Simulation summary

With PBEsol, we obtain for Rb2CrCl2Br2 (space group I4/mmm) (opposite spins on successive (001) layers) a mean density of states in a window of roughly ±0.4 eV centred on EF of 0.140 states/eV per atom, a maximum site-projected spin moment of 3.637 Bohr magnetons and an energy relative to the FM-initialized state of -29.50 meV per Cr atom.
Calculations on C22H24S2 (space group P-1) (under 2 GPa pressure) with HSE06+D3 yield a lattice parameter along the a axis of 4.280 Å, a lattice parameter b of 7.610 Å, a length of lattice vector c of 12.26 Å, a mass density of 1.478 g/cm3, a mean NN distance of 1.164 Å and a shortest center-to-vertex distance in the S coordination polyhedron of 1.717 Å.
With BEEF-vdW, we obtain for ordered Zn0.4Hg0.6S0.4Te0.6 (space group Cm) a theoretical energy gap of 0.00 eV.
With PBEsol, we obtain for Cu2SiSe3 (space group Cc) (+4.5% biaxial strain in the (100) plane, other dimensions held) a median of the optical transition energies of 2.071 eV, an energy relative to the unstrained structure of 39.99 meV per atom and an average in-plane stress (tensile positive) of 6.365 GPa.
With OFR2, we obtain for RuSn2 (space group P4/mmm) an enthalpy of formation of -0.08 eV atom⁻¹.
Calculations on CuIn6Sb2 (copper indium antimonide) (space group P-6) with r2SCAN yield an average volume per atom of 25.9 Å³ per atom.
Calculations on CsRbI2O6 (space group Pm) with MACE-MPA-0+D3(BJ) (machine-learned potential) (remark: without LO-TO splitting) yield an ω_max(Γ) of 765 cm^-1.
Calculations on La4BiSbS4 (space group P4/mmm) with PBEsol (remark: without LO-TO splitting) yield an ω_max(Γ) of 308 cm^-1.